CaYCuTe3 (P21/m), (010) surface plane, 4.2 Å slab by BLYP (remark: doubtful: it includes the strain energy of another functional's geometry) → surface energy γ 0.3 J m⁻²
Cd3HgSeTe3 (Cm), (010) surface plane, 11.3 Å slab by PET-OMAD-S (machine-learned potential) → surface energy γ 0.2 J m⁻²
B2 ScCo, (110) surface plane, 8.7 Å slab by r²SCAN+rVV10 → surface energy γ 2.0 J m⁻²
L12 ZrPt3, (111) surface plane, 6.9 Å slab by EAM (force field) → surface energy γ 1.7 J m⁻²
WIr5Al4 (P4/mmm), (101) surface, 11.4 Å film by optB88-vdW (remark: doubtful: it includes the strain energy of another functional's geometry) → surface energy γ 2.8 J m⁻²
CdAlSbSe (R3m), (11-20) surface plane, 19.5 Å slab by PET-OMAD-S (machine-learned potential) → surface energy γ 0.4 J m⁻²
SrAg2Te2 (P-3m1), (10-11) surface plane, 7.1 Å slab by PET-OMat-S (machine-learned potential) → surface energy γ 0.1 J m⁻²
Co3Ag2Cu2 (I4mm), (100) surface plane, 4.0 Å slab by HISS (remark: doubtful: it includes the strain energy of another functional's geometry) → surface energy γ 1.2 J m⁻²
Hf4NbN4 (I4/m), (001) surface, 4.5 Å film by DFT-r2SCAN → surface energy γ 1.8 J m⁻²
Sr3PdCu (P21/m), (010) surface, 8.3 Å film by DFT (LDA) (remark: doubtful: it includes the strain energy of another functional's geometry) → surface energy γ 0.9 J m⁻²
In3AlN3P (P3m1), (11-20) surface plane, 5.3 Å slab by DFT-HSE06 (remark: doubtful: it includes the strain energy of another functional's geometry) → surface energy γ 0.8 J m⁻²
MgZrCo2 (Fm-3m), (110) surface plane, 8.6 Å slab by EAM (force field) → surface energy γ 1.5 J m⁻²
TaCo4Al5 (P4/mmm), (101) surface, 11.1 Å film by r²SCAN-L (remark: doubtful: it includes the strain energy of another functional's geometry) → surface energy γ 2.8 J m⁻²
AuAlS2 (P2/c), (010) surface plane, 3.5 Å slab by DFT-HSE06 → surface energy γ 0.1 J m⁻²
Zr4C2SbS (P-6m2), (11-20) surface plane, 8.5 Å slab by DFT-HSE06 (remark: doubtful: it includes the strain energy of another functional's geometry) → surface energy γ 2.0 J m⁻²
TiVWMn (F-43m), (110) surface plane, 8.5 Å slab by DFT-r2SCAN → surface energy γ 2.8 J m⁻²
KAuTe2 (P4/mbm), (100) surface plane, 4.0 Å slab by DFT-PBEsol → surface energy γ 0.2 J m⁻²
La5PAs4 (Immm), (010) surface plane, 9.1 Å slab by DFT-r2SCAN → surface energy γ 0.6 J m⁻²
CuBiS2 (Fdd2), (100) surface plane, 7.6 Å slab by DFT-HSE06 → surface energy γ 0.1 J m⁻²
PdNi2Sn4 (C2/m), (001) surface plane, 15.2 Å slab by PET-OMat-S (machine-learned potential) → surface energy γ 0.8 J m⁻²
AuAl8 (I4/mmm), (110) surface plane, 12.0 Å slab by DFT-PBEsol → surface energy γ 1.1 J m⁻²
CoSn4 (P4/nbm), (100) surface plane, 6.2 Å slab by DFT (LDA) (remark: doubtful: it includes the strain energy of another functional's geometry) → surface energy γ 0.6 J m⁻²
Pt2Au (I4/mmm), (110) surface plane, 9.9 Å slab by r²SCAN+SOC (remark: doubtful: it includes the strain energy of another functional's geometry) → surface energy γ 1.8 J m⁻²
Sc2InS (R3m), (11-20) surface, 7.0 Å film by DFT-PBEsol → surface energy γ 1.2 J m⁻²
CsHg2GaSe4 (I222), (001) surface plane, 9.1 Å slab by DFT-r2SCAN → surface energy γ 0.1 J m⁻²
HfVAu4 (P4/mmm), (101) surface plane, 12.8 Å slab by DFT-HSE06 (remark: doubtful: it includes the strain energy of another functional's geometry) → surface energy γ 1.6 J m⁻²
Mg6La2Ge3 (P-62m), (10-10) surface, 14.2 Å film by r²SCAN+SOC (remark: doubtful: it includes the strain energy of another functional's geometry) → surface energy γ 1.0 J m⁻²
SrGaN (P4/nmm), (100) surface plane, 3.8 Å slab by WC (remark: doubtful: it includes the strain energy of another functional's geometry) → surface energy γ 0.8 J m⁻²
BaTiO3 (C2/c), (001) surface plane, 11.9 Å slab by DFT-r2SCAN → surface energy γ 0.6 J m⁻²
Ti2In2N (R-3m), (10-11) surface plane, 10.8 Å slab by r²SCAN+rVV10 (remark: doubtful: it includes the strain energy of another functional's geometry) → surface energy γ 1.9 J m⁻²
La2AuCu (Pmn21), (110) surface plane, 7.9 Å slab by DFT-PBEsol → surface energy γ 1.0 J m⁻²
Ti2InN (R3m), (11-20) surface plane, 4.6 Å slab by DFT-PBEsol → surface energy γ 2.0 J m⁻²